Computed values

zinc-blende CSi, point defect Au_i, N_defect = 1e20 cm^-3, charge state +1, free-carrier scattering omitted
functional: HSE06 (partly with r2SCAN force constants) + T-matrix and Boltzmann transport
remark: the same calculation in r2SCAN missed its lab check on dopants that give free carriers; the defect's scattering is probably a little low; from a small supercell, whose images affect the defect strongly
lattice thermal conductivity reduction at room temperature: 76 %
1/κ_defective − 1/κ_pristine at room temperature: 5.7 m K/kW